## Ir12FeCr3 (P4/mmm)
r2SCAN meta-GGA results
ΔHf: -0.20 eV/atom

## NaCuMnTe3 (P21/m)
r2SCAN+rVV10 results
ΔHf: -0.49 eV/atom

## PdNi4La2P3 (P-4m2)
r2SCAN meta-GGA results
ΔHf: -0.91 eV/atom

## Tutton salt Rb2Zn(SeO4)2·6H2O
r2SCAN meta-GGA results
ΔHf: -1.18 eV/atom

## Tl2MnU2Se6 (C2/m)
r2SCAN+rVV10 results
ΔHf: -1.11 eV/atom

## GaCu6Mn (P-6m2)
r2SCAN meta-GGA results
ΔHf: -0.04 eV/atom

## V4MnFe (C2/m)
r2SCAN meta-GGA results
ΔHf: -0.12 eV/atom

## CoZnSn (Cmcm)
r2SCAN meta-GGA results
ΔHf: 0.05 eV/atom

## Rb2Li2ThO4 (C2/m)
r2SCAN meta-GGA results
ΔHf: -2.48 eV/atom

## La2RuIr3Si4 (P-4m2)
r2SCAN meta-GGA results
ΔHf: -1.09 eV/atom

## Sn4Ni3 (C2/m)
r2SCAN meta-GGA results
ΔHf: -0.17 eV/atom
lab value: formation enthalpy -0.249 eV/atom (298 K)

## Ga2FeLa8 (C2/m)
r2SCAN meta-GGA results
ΔHf: -0.20 eV/atom